Calculated properties

Within RPBE, C [No. 227] (under equibiaxial tensile strain in the (110) plane, relaxed along the normal) is found to have an average in-plane true stress at 12% biaxial strain of 80.4 GPa, an average in-plane true stress at 14% biaxial strain of 84.0 GPa, an average in-plane true stress at 16% biaxial strain of 85.0 GPa, an average in-plane true stress at 18% biaxial strain of 83.6 GPa and an average in-plane true stress at 20% biaxial strain of 76.2 GPa.
Within RPBE, CoSi2 [No. 225] (fluorite structure, equibiaxial tensile strain in the (110) plane, relaxed along the plane normal) (remark: past the first instability in r2SCAN) is found to have an average in-plane true stress at 6% biaxial strain of 9.12 GPa, an average in-plane true stress at 8% biaxial strain of 11.4 GPa, an average in-plane true stress at 10% biaxial strain of 14.7 GPa, an average in-plane true stress at 12% biaxial strain of 16.9 GPa, an average in-plane true stress at 12.5% biaxial strain of 17.1 GPa and an average in-plane true stress at 13% biaxial strain of 17.0 GPa.
Within r2SCAN, Ge [No. 227] (under equibiaxial tensile strain in the (110) plane, relaxed along the normal) is found to have an average in-plane true stress at 0.8% biaxial strain of 1.31 GPa, an average in-plane true stress at 2% biaxial strain of 3.16 GPa, an average in-plane true stress at 4% biaxial strain of 5.74 GPa, an average in-plane true stress at 6% biaxial strain of 7.86 GPa, an average in-plane true stress at 8% biaxial strain of 9.52 GPa and an average in-plane true stress at 10% biaxial strain of 10.7 GPa.
Al2O3 [No. 167] (corundum structure, equibiaxial tensile strain in the (11-20) plane, out-of-plane stress relaxed) was studied in r2SCAN, where its average in-plane true stress at 0.8% biaxial strain equals 4.22 GPa, its average in-plane true stress at 2% biaxial strain equals 10.1 GPa, its average in-plane true stress at 4% biaxial strain equals 18.5 GPa, its average in-plane true stress at 6% biaxial strain equals 25.2 GPa and its average in-plane true stress at 8% biaxial strain equals 30.0 GPa.